r²SCAN+rVV10 run on α-cristobalite SiO2(101) with 4.9 single silanols per nm², reaction O-VO(OiPr)2* + H2O → O-V(OH)2(OiPr)2* (addition across a double bond; following O-H* + VO(OiPr)3 → O-VO(OiPr)2* + iPrOH; the grafted V is bonded to one O of the surface), 1.63 nm² cell finished: Bader charge of the reacting V atom at the transition state = 2.35 e